Relaxed structures from a DFT study of an adatom of Zr on free-standing monolayer h-BN

They can include metastable forms and reference structures, such as a clean host or a free molecule. Learned potentials proposed many of the starting structures, and made any amorphous part.

A slab (B81N81Zr, charge -1, net moment 3 μB), relaxed in r2SCAN+rVV10:
163
Lattice="22.4948 0 0 -11.2474 19.4811 0 0 0 16" pbc="T T F"
N -1.249 3.617 6.733
B -2.498 4.33 6.737
B 0 4.33 6.739
N -2.499 5.777 6.724
N 0.001 5.777 6.725
N 2.5 5.775 6.74
N 14.997 5.773 6.75
N 17.496 5.775 6.737
B -3.748 6.494 6.73
B -1.249 6.495 6.723
B 1.249 6.494 6.731
B 3.748 6.493 6.744
B 16.248 6.493 6.742
N -3.749 7.939 6.726
N -1.249 7.94 6.722
N 1.25 7.939 6.727
N 3.749 7.938 6.737
N 6.248 7.937 6.745
N 8.748 7.937 6.749
N 11.248 7.937 6.748
N 13.748 7.937 6.743
N 16.247 7.938 6.735
B -4.998 8.659 6.731
B -2.499 8.659 6.725
B 0 8.659 6.726
B 2.499 8.659 6.733
B 4.998 8.659 6.74
B 7.498 8.659 6.746
B 9.998 8.66 6.748
B 12.498 8.659 6.745
B 14.998 8.659 6.739
N -4.998 10.102 6.73
N -2.499 10.103 6.727
N 0 10.103 6.728
N 2.499 10.102 6.732
N 4.998 10.101 6.737
N 7.498 10.101 6.741
N 9.998 10.101 6.744
N 12.498 10.101 6.74
N 14.998 10.101 6.735
B -6.248 10.823 6.734
B -3.748 10.823 6.731
B -1.249 10.823 6.73
B 1.25 10.823 6.732
B 3.749 10.823 6.735
B 6.248 10.824 6.739
B 8.748 10.826 6.744
B 11.248 10.826 6.744
B 13.748 10.824 6.738
N -6.246 12.265 6.734
N -3.748 12.266 6.734
N -1.249 12.266 6.734
N 1.249 12.266 6.735
N 3.747 12.265 6.736
N 6.246 12.264 6.738
N 8.747 12.265 6.745
N 11.249 12.265 6.745
N 13.75 12.264 6.737
B -7.497 12.988 6.738
B -4.998 12.987 6.737
B -2.499 12.987 6.738
B 0 12.987 6.738
B 2.499 12.987 6.738
B 4.999 12.988 6.739
B 7.498 12.99 6.745
B 12.498 12.99 6.744
N -7.494 14.428 6.741
N -4.996 14.429 6.742
N -2.498 14.43 6.743
N 0 14.43 6.743
N 2.497 14.429 6.742
N 4.995 14.428 6.742
N 7.494 14.426 6.749
N 12.502 14.426 6.748
B -6.248 15.152 6.747
B -3.749 15.152 6.747
B -1.249 15.152 6.747
B 1.25 15.152 6.747
B 3.749 15.152 6.747
B 7.497 -0.001 6.767
B 9.998 -0.001 6.765
B 12.499 -0.001 6.766
N 2.5 1.444 6.808
N 5 1.443 6.781
N 7.499 1.442 6.77
N 9.998 1.443 6.766
N 12.497 1.442 6.768
N 14.996 1.443 6.779
N 17.496 1.444 6.805
N 0 1.457 6.816
N 19.996 1.457 6.813
B -1.249 2.169 6.782
B 1.244 2.165 6.795
B 3.743 2.161 6.789
B 6.246 2.163 6.774
B 8.747 2.163 6.768
B 11.249 2.163 6.767
B 13.75 2.163 6.772
B 16.253 2.161 6.786
B 18.752 2.165 6.792
N 1.251 3.613 6.754
N 3.749 3.609 6.769
N 6.249 3.607 6.768
N 8.748 3.607 6.766
N 11.248 3.607 6.765
N 13.747 3.608 6.766
N 16.247 3.609 6.766
N 18.745 3.613 6.751
B 2.497 4.328 6.756
B 4.996 4.327 6.764
B 7.497 4.328 6.765
B 9.998 4.328 6.764
B 12.499 4.328 6.763
B 15 4.327 6.761
B 17.499 4.328 6.752
N 4.999 5.773 6.752
N 7.498 5.772 6.757
N 9.998 5.772 6.758
N 12.498 5.772 6.756
B 6.247 6.493 6.752
B 8.748 6.494 6.756
B 11.248 6.494 6.755
B 13.749 6.493 6.75
B 9.998 12.993 6.754
N 9.998 14.428 6.768
B -8.747 15.152 6.752
B 6.248 15.152 6.753
B 8.746 15.156 6.775
B 11.25 15.156 6.775
N -8.741 16.591 6.761
N -6.244 16.593 6.755
N -3.747 16.594 6.753
N -1.249 16.594 6.753
N 1.248 16.594 6.753
N 3.746 16.593 6.755
N 6.242 16.591 6.762
N 8.738 16.586 6.803
N 11.258 16.586 6.803
B -9.995 17.314 6.805
B -7.498 17.315 6.769
B -4.999 17.316 6.759
B -2.499 17.316 6.757
B 0.001 17.316 6.757
B 2.5 17.316 6.759
B 5 17.315 6.769
B 7.497 17.314 6.805
N -9.985 18.753 6.841
N -7.493 18.758 6.782
N -4.996 18.758 6.766
N -2.498 18.759 6.762
N 0 18.759 6.762
N 2.498 18.758 6.766
N 4.994 18.758 6.78
N 7.487 18.754 6.839
N 9.998 18.757 6.85
B -8.751 19.476 6.815
B -6.251 19.479 6.778
B 3.752 19.479 6.777
B 6.252 19.476 6.812
B 9.998 17.309 6.915
B 0.005 0.005 6.956
B 19.991 0.005 6.952
Zr 9.998 18.754 9.278

A slab (B81N81Zr, charge -1, net moment 5 μB), relaxed in r2SCAN+rVV10:
163
Lattice="22.4948 0 0 -11.2474 19.4811 0 0 0 16" pbc="T T F"
N -1.251 3.618 6.846
N -2.5 5.777 6.839
N 0 5.778 6.846
N 17.496 5.774 6.849
B -3.749 6.494 6.842
B -1.25 6.495 6.84
N -3.749 7.938 6.835
N -1.25 7.939 6.836
N 16.247 7.937 6.847
B -4.998 8.658 6.839
B -2.499 8.659 6.835
B 0 8.659 6.843
N -4.997 10.1 6.835
N -2.498 10.102 6.832
N 0 10.102 6.842
B -6.247 10.822 6.842
B -3.748 10.822 6.834
B -1.249 10.823 6.838
N -6.245 12.262 6.839
N -3.746 12.264 6.833
N -1.249 12.265 6.84
B -4.997 12.986 6.838
B -2.499 12.987 6.84
N -7.49 14.423 6.847
N -4.994 14.427 6.842
N -2.497 14.429 6.846
B 9.996 -0.001 6.889
B 12.497 -0.001 6.888
B 14.998 -0.002 6.899
N 2.499 1.446 6.939
N 4.998 1.442 6.93
N 7.498 1.442 6.908
N 9.997 1.442 6.895
N 12.496 1.442 6.89
N 14.996 1.443 6.893
N 17.495 1.444 6.902
N -0.001 1.466 6.876
N 19.994 1.45 6.894
B -1.249 2.171 6.87
B 1.245 2.17 6.9
B 3.744 2.162 6.928
B 6.245 2.162 6.918
B 8.746 2.163 6.903
B 11.247 2.163 6.893
B 13.748 2.163 6.889
B 16.25 2.162 6.891
B 18.75 2.164 6.887
N 1.251 3.616 6.869
N 3.749 3.609 6.904
N 6.248 3.607 6.911
N 8.747 3.607 6.903
N 11.247 3.607 6.892
N 13.746 3.607 6.883
N 16.246 3.608 6.874
N 18.745 3.611 6.86
B -2.499 4.331 6.851
B -0.001 4.332 6.855
B 2.498 4.33 6.884
B 4.996 4.327 6.904
B 7.496 4.327 6.906
B 9.997 4.328 6.898
B 12.498 4.328 6.886
B 14.998 4.328 6.875
B 17.498 4.328 6.862
N 2.5 5.776 6.871
N 4.998 5.773 6.893
N 7.498 5.772 6.9
N 9.997 5.771 6.895
N 12.497 5.772 6.882
N 14.996 5.772 6.865
B 1.249 6.495 6.857
B 3.748 6.494 6.881
B 6.247 6.493 6.896
B 8.747 6.493 6.898
B 11.247 6.494 6.889
B 13.747 6.494 6.872
B 16.247 6.493 6.855
N 1.25 7.939 6.852
N 3.749 7.938 6.875
N 6.248 7.936 6.892
N 8.747 7.936 6.897
N 11.247 7.936 6.887
N 13.747 7.936 6.867
B 2.499 8.658 6.864
B 4.998 8.658 6.884
B 7.497 8.658 6.897
B 9.997 8.66 6.896
B 12.497 8.66 6.878
B 14.997 8.659 6.856
N 2.499 10.101 6.862
N 4.997 10.1 6.883
N 7.497 10.1 6.899
N 9.997 10.1 6.9
N 12.498 10.1 6.878
N 14.998 10.1 6.851
B 1.249 10.822 6.854
B 3.748 10.822 6.875
B 6.247 10.822 6.895
B 8.748 10.824 6.906
B 11.248 10.826 6.897
B 13.748 10.824 6.865
N 1.249 12.265 6.856
N 3.747 12.264 6.877
N 6.245 12.263 6.899
N 8.745 12.263 6.915
N 11.248 12.264 6.906
N 13.75 12.263 6.862
B -7.496 12.986 6.852
B 0 12.987 6.851
B 2.499 12.987 6.87
B 4.997 12.986 6.892
B 7.496 12.987 6.914
B 9.997 12.991 6.927
B 12.499 12.99 6.89
N 0 14.429 6.857
N 2.497 14.429 6.874
N 4.994 14.427 6.897
N 7.491 14.425 6.921
N 12.503 14.425 6.897
B -8.741 15.149 6.872
B -6.247 15.149 6.854
B -3.748 15.15 6.851
B -1.25 15.151 6.857
B 1.249 15.151 6.869
B 3.748 15.151 6.889
B 6.246 15.15 6.915
B 8.743 15.152 6.948
N -8.729 16.582 6.878
N -6.241 16.591 6.867
N -3.746 16.593 6.865
N -1.249 16.594 6.866
N 1.248 16.594 6.876
N 3.745 16.593 6.893
N 6.24 16.591 6.919
B -7.496 17.309 6.9
B -4.999 17.314 6.88
B -2.5 17.315 6.873
B -0.001 17.315 6.876
B 2.499 17.315 6.887
B 4.998 17.315 6.909
B 7.496 17.312 6.947
N -7.496 18.757 6.939
N -4.997 18.758 6.9
N -2.499 18.758 6.885
N -0.001 18.759 6.883
N 2.498 18.758 6.89
N 4.996 18.758 6.909
N 7.493 18.758 6.948
B -6.253 19.477 6.927
B -3.752 19.479 6.899
B 6.252 19.478 6.922
B -0.005 0.024 7.013
B 2.5 0 6.979
B 19.994 0.004 6.958
N 9.994 14.426 6.95
B 11.25 15.149 6.959
N 8.73 16.584 6.964
N 11.251 16.586 6.981
B -9.98 17.3 7.014
N -9.998 18.759 7.003
N 9.992 18.766 6.981
B 9.988 17.31 7.065
Zr 11.319 18.086 9.168

A slab (B81N81Zr, charge -1, net moment 1 μB), relaxed in HSE06:
163
Lattice="22.4557 0 0 -11.2278 19.4472 0 0 0 16" pbc="T T F"
B 9.981 -0.001 6.85
N -3.743 7.926 6.843
N -1.247 7.927 6.836
N 1.248 7.926 6.846
B -4.99 8.643 6.838
B -2.495 8.644 6.827
B 0 8.644 6.829
B 2.495 8.644 6.844
N -4.99 10.085 6.816
N -2.495 10.086 6.803
N 0 10.086 6.808
N 2.495 10.085 6.829
N 14.971 10.084 6.84
B -6.237 10.804 6.824
B -3.743 10.804 6.803
B -1.248 10.804 6.799
B 1.247 10.804 6.815
B 3.742 10.805 6.844
N -6.237 12.244 6.818
N -3.742 12.245 6.793
N -1.248 12.245 6.79
N 1.246 12.244 6.81
N 3.741 12.244 6.848
B -7.485 12.965 6.842
B -4.99 12.965 6.806
B -2.495 12.965 6.791
B -0.001 12.965 6.8
B 2.494 12.965 6.833
N -7.482 14.403 6.849
N -4.989 14.404 6.808
N -2.495 14.405 6.792
N -0.002 14.404 6.804
N 2.492 14.403 6.842
B -6.237 15.125 6.833
B -3.743 15.125 6.804
B -1.248 15.125 6.803
B 1.246 15.125 6.83
N -6.234 16.564 6.844
N -3.741 16.565 6.814
N -1.248 16.565 6.814
N 1.244 16.564 6.844
B -4.99 17.286 6.837
B -2.495 17.286 6.821
B 0 17.286 6.836
N -2.494 18.726 6.835
B 4.991 -0.001 6.888
B 7.486 -0.001 6.851
B 12.476 -0.002 6.884
N 4.993 1.44 6.904
N 7.487 1.44 6.865
N 9.981 1.44 6.862
N 12.476 1.44 6.896
B 3.74 2.158 6.947
B 6.236 2.16 6.887
B 8.733 2.16 6.866
B 11.23 2.159 6.881
B 13.728 2.158 6.932
N 3.744 3.602 6.937
N 6.239 3.602 6.89
N 8.734 3.601 6.873
N 11.229 3.601 6.884
N 13.724 3.601 6.923
B 2.492 4.32 6.944
B 4.988 4.32 6.906
B 7.485 4.321 6.88
B 9.982 4.321 6.877
B 12.479 4.32 6.898
B 14.976 4.318 6.935
N -2.496 5.771 6.897
N 0.002 5.77 6.895
N 2.496 5.765 6.898
N 4.991 5.763 6.888
N 7.486 5.763 6.877
N 9.981 5.762 6.876
N 12.477 5.762 6.886
N 14.972 5.762 6.901
N 17.466 5.764 6.908
B -3.742 6.483 6.884
B -1.248 6.484 6.876
B 1.247 6.484 6.881
B 3.741 6.482 6.882
B 6.237 6.482 6.878
B 8.733 6.483 6.876
B 11.23 6.482 6.878
B 13.726 6.481 6.884
B 16.221 6.48 6.889
N 3.743 7.924 6.859
N 6.238 7.924 6.869
N 8.733 7.924 6.875
N 11.229 7.923 6.873
N 13.724 7.923 6.866
N 16.218 7.923 6.855
B 4.99 8.644 6.862
B 7.485 8.645 6.875
B 9.981 8.645 6.878
B 12.477 8.644 6.868
B 14.972 8.643 6.854
N 4.99 10.085 6.857
N 7.486 10.085 6.882
N 9.981 10.085 6.886
N 12.476 10.084 6.867
B 6.238 10.807 6.877
B 8.733 10.808 6.897
B 11.228 10.807 6.885
B 13.723 10.805 6.855
N 6.237 12.245 6.893
N 8.733 12.246 6.922
N 11.228 12.246 6.903
N 13.724 12.245 6.858
B 4.989 12.966 6.881
B 7.485 12.971 6.93
B 9.98 12.972 6.937
B 12.475 12.969 6.892
N 4.986 14.402 6.902
N 12.477 14.405 6.913
B -8.732 15.126 6.89
B 3.74 15.125 6.884
N -8.726 16.561 6.905
N 3.735 16.562 6.907
B -7.484 17.285 6.884
B 2.493 17.285 6.885
N -7.477 18.724 6.903
N -4.987 18.726 6.854
N -0.001 18.726 6.852
N 2.49 18.725 6.904
N 2.5 1.44 6.992
N 14.97 1.439 6.973
B 16.227 2.155 7.024
N -1.247 3.625 6.974
N 1.25 3.606 6.988
N 16.219 3.601 6.979
N 18.714 3.605 7.009
B -2.493 4.326 6.962
B -0.002 4.326 6.955
B 17.471 4.318 6.968
N 7.484 14.406 6.973
N 9.98 14.407 6.981
B 6.234 15.127 6.959
B 8.732 15.136 7.024
B 11.228 15.132 6.972
N 6.226 16.558 6.999
N 11.231 16.565 7.013
B -9.975 17.286 6.969
B 4.986 17.284 6.972
N -9.959 18.716 6.981
N 4.977 18.721 6.999
B -8.73 19.443 6.962
B 3.742 19.443 6.96
N 0.005 1.444 7.11
N 17.464 1.439 7.106
B -1.258 2.183 7.113
B 1.249 2.162 7.053
B 18.719 2.16 7.117
N 8.731 16.566 7.107
B 7.471 17.292 7.104
B 9.982 17.292 7.119
B -11.214 19.427 7.12
B 6.236 19.432 7.104
N 19.967 1.448 7.171
N 7.447 18.705 7.195
N 9.99 18.729 7.171
B 8.702 19.429 7.462
Zr 21.204 0.718 9.21

A slab (B81N81Zr, charge -1, net moment 3 μB), relaxed in HSE06:
163
Lattice="22.4557 0 0 -11.2278 19.4472 0 0 0 16" pbc="T T F"
N -1.247 7.925 6.65
B -4.989 8.643 6.65
B -2.495 8.643 6.645
B 0 8.643 6.648
N -4.989 10.084 6.642
N -2.495 10.085 6.634
N 0 10.085 6.637
N 2.494 10.084 6.649
B -3.742 10.804 6.638
B -1.247 10.804 6.635
B 1.247 10.804 6.644
N -3.742 12.244 6.64
N -1.247 12.245 6.635
N 1.247 12.244 6.645
B -2.495 12.965 6.641
B 0 12.965 6.644
N -2.494 14.405 6.649
B 7.484 -0.001 6.701
B 9.98 -0.001 6.686
B 12.477 -0.001 6.7
N 4.991 1.44 6.747
N 7.485 1.44 6.703
N 9.98 1.44 6.688
N 12.475 1.44 6.701
N 14.97 1.44 6.741
B 6.234 2.159 6.72
B 8.732 2.159 6.693
B 11.229 2.159 6.692
B 13.727 2.159 6.715
N -1.247 3.609 6.744
N 3.742 3.602 6.738
N 6.237 3.601 6.709
N 8.733 3.601 6.689
N 11.228 3.601 6.686
N 13.723 3.601 6.702
N 16.218 3.602 6.728
N 18.713 3.606 6.743
B -2.494 4.322 6.725
B -0.001 4.322 6.73
B 2.492 4.32 6.729
B 4.987 4.319 6.713
B 7.483 4.32 6.693
B 9.98 4.321 6.684
B 12.477 4.32 6.688
B 14.974 4.319 6.704
B 17.469 4.32 6.719
N -2.495 5.766 6.684
N 0 5.766 6.688
N 2.495 5.764 6.693
N 4.99 5.762 6.69
N 7.485 5.762 6.682
N 9.98 5.762 6.677
N 12.476 5.762 6.677
N 14.971 5.762 6.681
N 17.466 5.764 6.684
B -3.741 6.482 6.673
B -1.247 6.482 6.674
B 1.247 6.482 6.68
B 3.741 6.482 6.683
B 6.236 6.482 6.681
B 8.732 6.483 6.678
B 11.228 6.483 6.675
B 13.725 6.482 6.674
B 16.22 6.482 6.674
N -3.742 7.925 6.651
N 1.248 7.925 6.657
N 3.742 7.924 6.666
N 6.237 7.923 6.672
N 8.733 7.923 6.675
N 11.228 7.923 6.672
N 13.723 7.923 6.665
N 16.218 7.924 6.657
B 2.495 8.643 6.657
B 4.989 8.644 6.668
B 7.485 8.645 6.676
B 9.98 8.645 6.677
B 12.476 8.645 6.67
B 14.971 8.644 6.659
N 4.989 10.083 6.666
N 7.485 10.084 6.681
N 9.98 10.084 6.686
N 12.476 10.084 6.675
N 14.972 10.083 6.657
B -6.237 10.805 6.652
B 3.742 10.805 6.661
B 6.237 10.806 6.68
B 8.733 10.808 6.695
B 11.228 10.808 6.691
B 13.723 10.806 6.672
N -6.236 12.244 6.658
N 3.741 12.244 6.667
N 6.236 12.243 6.693
N 8.732 12.244 6.717
N 11.229 12.244 6.713
N 13.725 12.243 6.685
B -7.485 12.966 6.681
B -4.99 12.965 6.655
B 2.495 12.965 6.662
B 4.99 12.966 6.69
B 7.485 12.968 6.721
B 9.98 12.971 6.74
B 12.476 12.968 6.714
N -7.482 14.403 6.699
N -4.988 14.404 6.666
N -0.001 14.405 6.652
N 2.493 14.404 6.673
N 4.987 14.403 6.708
N 7.481 14.402 6.75
N 12.48 14.402 6.742
B -8.732 15.126 6.739
B -6.238 15.126 6.693
B -3.743 15.125 6.665
B -1.247 15.125 6.656
B 1.248 15.125 6.668
B 3.743 15.126 6.701
B 6.238 15.126 6.747
N -6.234 16.564 6.712
N -3.741 16.565 6.677
N -1.247 16.565 6.666
N 1.246 16.565 6.68
N 3.739 16.564 6.718
B -4.991 17.285 6.702
B -2.495 17.286 6.676
B 0 17.286 6.677
B 2.496 17.285 6.705
N -4.988 18.726 6.714
N -2.495 18.726 6.685
N 0 18.726 6.685
N 2.493 18.726 6.714
B -6.241 19.445 6.747
B 3.746 19.445 6.745
N 2.496 1.441 6.821
N 17.465 1.442 6.81
B -1.247 2.164 6.824
B 1.241 2.16 6.819
B 3.736 2.157 6.771
B 16.224 2.157 6.763
B 18.72 2.16 6.808
N 1.248 3.606 6.752
N 9.981 14.403 6.783
B 8.731 15.13 6.801
B 11.23 15.13 6.796
N -8.726 16.562 6.767
N 6.232 16.563 6.774
B -9.978 17.285 6.842
B -7.486 17.285 6.755
B 4.991 17.285 6.759
B 7.484 17.285 6.847
N -7.481 18.725 6.774
N 4.986 18.725 6.773
B -8.737 19.442 6.834
B 6.241 19.442 6.829
N 0 1.455 6.872
N 19.96 1.454 6.862
N 8.723 16.557 6.86
N 11.238 16.557 6.855
N -9.968 18.721 6.891
N 7.473 18.722 6.888
N 9.98 18.724 6.937
B 0.005 0.004 7.026
B 19.955 0.005 7.013
B 9.981 17.279 6.987
Zr 9.981 18.724 9.366

A slab (B81N81Zr, charge -1, net moment 5 μB), relaxed in HSE06:
163
Lattice="22.4557 0 0 -11.2278 19.4472 0 0 0 16" pbc="T T F"
B 4.995 0.001 6.937
B 7.488 0 6.898
B 9.981 0 6.88
B 12.475 0 6.877
B 14.969 0.001 6.892
B 17.462 0.001 6.93
N 4.992 1.442 6.932
N 7.487 1.441 6.9
N 9.981 1.441 6.883
N 12.476 1.441 6.882
N 14.97 1.441 6.897
N 17.465 1.441 6.927
N 0.001 1.458 6.932
B -1.248 2.171 6.931
B 1.25 2.171 6.933
B 3.747 2.164 6.936
B 6.24 2.162 6.911
B 8.734 2.161 6.89
B 11.228 2.161 6.883
B 13.722 2.161 6.889
B 16.217 2.162 6.908
B 18.711 2.164 6.932
N -1.248 3.607 6.902
N 1.25 3.607 6.903
N 3.744 3.603 6.908
N 6.239 3.602 6.9
N 8.734 3.602 6.889
N 11.228 3.602 6.885
N 13.723 3.602 6.889
N 16.218 3.602 6.899
N 18.713 3.603 6.907
B -2.496 4.327 6.897
B 0.001 4.327 6.893
B 2.498 4.326 6.898
B 4.992 4.323 6.897
B 7.487 4.322 6.891
B 9.981 4.322 6.886
B 12.476 4.322 6.887
B 14.97 4.323 6.892
B 17.465 4.324 6.898
N -2.495 5.765 6.882
N 0.001 5.765 6.876
N 2.497 5.765 6.879
N 4.992 5.763 6.882
N 7.486 5.762 6.884
N 9.981 5.762 6.886
N 12.476 5.762 6.887
N 14.971 5.762 6.888
N 17.465 5.763 6.886
B -3.743 6.485 6.88
B -1.247 6.486 6.873
B 1.249 6.486 6.871
B 3.744 6.485 6.875
B 6.239 6.483 6.88
B 8.734 6.482 6.884
B 11.229 6.482 6.888
B 13.723 6.483 6.888
B 16.218 6.484 6.885
N -3.742 7.924 6.872
N -1.247 7.924 6.863
N 1.248 7.924 6.861
N 3.744 7.924 6.865
N 6.239 7.923 6.874
N 8.734 7.923 6.884
N 11.228 7.923 6.892
N 13.723 7.923 6.889
N 16.218 7.923 6.882
B -4.989 8.644 6.875
B -2.495 8.645 6.864
B 0 8.645 6.858
B 2.495 8.645 6.859
B 4.991 8.644 6.867
B 7.486 8.643 6.879
B 9.981 8.642 6.892
B 12.476 8.643 6.895
B 14.971 8.643 6.887
N -4.989 10.083 6.874
N -2.494 10.084 6.861
N 0.001 10.084 6.853
N 2.496 10.084 6.854
N 4.991 10.083 6.863
N 7.486 10.083 6.881
N 9.981 10.083 6.9
N 12.476 10.083 6.904
N 14.971 10.083 6.89
B -6.236 10.803 6.883
B -3.741 10.804 6.866
B -1.247 10.805 6.855
B 1.247 10.805 6.851
B 3.742 10.804 6.857
B 6.237 10.802 6.873
B 8.733 10.802 6.896
B 11.229 10.802 6.912
B 13.725 10.802 6.902
N -6.236 12.243 6.887
N -3.741 12.244 6.867
N -1.247 12.245 6.854
N 1.248 12.245 6.85
N 3.742 12.244 6.856
N 6.237 12.243 6.875
N 8.733 12.243 6.906
N 11.228 12.243 6.932
N 13.724 12.243 6.913
B -7.481 12.961 6.903
B -4.987 12.963 6.877
B -2.494 12.965 6.86
B 0 12.965 6.851
B 2.494 12.964 6.853
B 4.988 12.963 6.866
B 7.483 12.961 6.894
B 9.98 12.961 6.933
B 12.478 12.961 6.936
N -7.48 14.401 6.909
N -4.987 14.404 6.881
N -2.493 14.405 6.864
N 0.001 14.405 6.855
N 2.495 14.405 6.856
N 4.988 14.404 6.869
N 7.482 14.401 6.899
B -8.724 15.119 6.936
B -6.232 15.123 6.898
B -3.74 15.125 6.875
B -1.247 15.125 6.861
B 1.247 15.125 6.857
B 3.74 15.125 6.866
B 6.234 15.123 6.887
B 8.726 15.119 6.93
N -8.717 16.558 6.938
N -6.232 16.565 6.908
N -3.74 16.566 6.883
N -1.246 16.566 6.867
N 1.247 16.566 6.863
N 3.741 16.566 6.874
N 6.233 16.565 6.897
N 8.718 16.557 6.93
B -7.475 17.283 6.937
B -4.984 17.286 6.901
B -2.493 17.286 6.877
B 0 17.286 6.867
B 2.493 17.286 6.871
B 4.986 17.286 6.891
B 7.477 17.283 6.928
N -4.988 18.727 6.91
N -2.494 18.728 6.883
N 0.001 18.728 6.873
N 2.495 18.727 6.879
N 4.989 18.727 6.902
B 0.001 0.026 7.022
B 2.509 0.007 7.004
B 19.949 0.007 6.997
N 2.497 1.443 6.963
N 19.96 1.443 6.957
N 9.979 14.403 6.959
N 12.478 14.403 6.962
B 11.229 15.111 7.001
N 11.229 16.566 7.045
B -9.957 17.274 7.025
B 9.96 17.274 7.02
N -9.98 18.727 7.049
N -7.482 18.727 6.964
N 7.483 18.727 6.956
N 9.981 18.727 7.04
Zr 11.217 18.015 9.15

A slab (B81N81Zr, charge -1, net moment 1 μB), relaxed in HSE06:
163
Lattice="22.4557 0 0 -11.2278 19.4472 0 0 0 16" pbc="T T F"
B -2.495 8.642 6.648
N -4.99 10.083 6.638
N -2.496 10.084 6.629
N -0.001 10.084 6.632
N 2.494 10.084 6.645
B -6.238 10.804 6.645
B -3.743 10.803 6.63
B -1.248 10.803 6.626
B 1.246 10.803 6.634
N -6.237 12.244 6.646
N -3.743 12.244 6.625
N -1.248 12.244 6.619
N 1.246 12.244 6.627
N 3.74 12.243 6.646
B -4.991 12.965 6.639
B -2.496 12.964 6.624
B -0.001 12.964 6.624
B 2.494 12.964 6.639
N -2.495 14.404 6.631
N -0.001 14.404 6.629
N 2.492 14.404 6.645
B -3.744 15.125 6.649
B -1.249 15.125 6.636
B 1.247 15.125 6.643
B 9.978 -0.002 6.689
B 12.475 -0.002 6.691
N 7.484 1.439 6.733
N 9.979 1.439 6.7
N 12.474 1.439 6.701
N 14.969 1.439 6.734
B 8.729 2.158 6.717
B 11.227 2.159 6.701
B 13.725 2.158 6.715
N 8.731 3.6 6.718
N 11.227 3.6 6.703
N 13.722 3.6 6.71
N 16.217 3.601 6.739
B 7.481 4.319 6.73
B 9.978 4.32 6.706
B 12.476 4.32 6.702
B 14.973 4.319 6.715
B 17.47 4.318 6.739
N -2.496 5.765 6.707
N 0 5.767 6.724
N 2.494 5.764 6.734
N 4.988 5.761 6.729
N 7.484 5.761 6.713
N 9.979 5.761 6.699
N 12.475 5.761 6.693
N 14.97 5.762 6.694
N 17.465 5.763 6.7
B -3.741 6.48 6.688
B -1.247 6.481 6.696
B 1.246 6.481 6.709
B 3.739 6.48 6.715
B 6.234 6.48 6.709
B 8.73 6.481 6.7
B 11.227 6.482 6.691
B 13.724 6.481 6.687
B 16.22 6.48 6.686
N -3.743 7.924 6.658
N -1.248 7.925 6.66
N 1.247 7.925 6.671
N 3.741 7.923 6.681
N 6.236 7.922 6.687
N 8.731 7.922 6.688
N 11.227 7.922 6.683
N 13.722 7.922 6.673
N 16.218 7.923 6.664
B -4.99 8.642 6.653
B -0.001 8.642 6.654
B 2.493 8.642 6.665
B 4.988 8.642 6.676
B 7.483 8.643 6.684
B 9.979 8.644 6.685
B 12.475 8.644 6.677
B 14.971 8.643 6.664
N 4.988 10.083 6.661
N 7.484 10.083 6.678
N 9.979 10.083 6.686
N 12.475 10.084 6.676
N 14.97 10.083 6.655
B 3.741 10.803 6.65
B 6.236 10.804 6.671
B 8.732 10.807 6.689
B 11.227 10.808 6.69
B 13.722 10.806 6.669
N 6.235 12.243 6.675
N 8.731 12.244 6.705
N 11.227 12.244 6.71
N 13.723 12.244 6.678
B -7.486 12.967 6.67
B 4.989 12.965 6.666
B 7.484 12.967 6.703
B 9.98 12.971 6.732
B 12.475 12.97 6.713
N -7.483 14.403 6.688
N -4.989 14.404 6.65
N 4.986 14.403 6.679
N 7.481 14.402 6.729
B -8.733 15.13 6.74
B -6.239 15.126 6.683
B 3.741 15.125 6.671
B 6.236 15.126 6.72
N -6.234 16.563 6.713
N -3.741 16.564 6.668
N -1.248 16.565 6.65
N 1.245 16.564 6.657
N 3.738 16.564 6.688
N 6.231 16.562 6.746
B -4.992 17.285 6.705
B -2.497 17.285 6.669
B -0.001 17.285 6.661
B 2.494 17.285 6.68
B 4.989 17.285 6.73
N -4.989 18.725 6.732
N -2.495 18.725 6.688
N -0.002 18.726 6.677
N 2.492 18.725 6.696
N 4.985 18.724 6.749
B -3.746 19.445 6.718
B 3.743 19.445 6.727
N 4.989 1.439 6.81
N 17.463 1.44 6.809
B 6.231 2.157 6.768
B 16.223 2.157 6.762
B 18.721 2.157 6.837
N -1.248 3.609 6.8
N 1.247 3.607 6.83
N 3.741 3.601 6.811
N 6.236 3.6 6.758
N 18.712 3.604 6.775
B -2.492 4.319 6.761
B 0 4.32 6.787
B 2.49 4.318 6.793
B 4.983 4.317 6.766
N 9.979 14.404 6.78
N 12.477 14.404 6.75
B 8.73 15.128 6.788
B 11.229 15.135 6.813
N -8.726 16.562 6.785
N 8.722 16.558 6.846
B -7.486 17.287 6.777
B 7.482 17.284 6.821
N -7.48 18.723 6.824
B -6.243 19.444 6.79
B 6.238 19.443 6.81
N 19.958 1.449 6.919
B -1.235 2.162 6.92
B 1.233 2.158 6.948
B 3.731 2.154 6.862
N 11.234 16.56 6.901
B -9.973 17.296 6.908
N 7.472 18.721 6.863
B -8.741 19.435 6.944
N 2.496 1.441 6.952
N -0.002 1.465 7.045
B 9.975 17.282 6.975
N -9.959 18.712 7.04
N 9.969 18.72 7
B 8.726 19.443 6.995
B -11.228 19.445 7.348
Zr 10.165 18.848 9.381
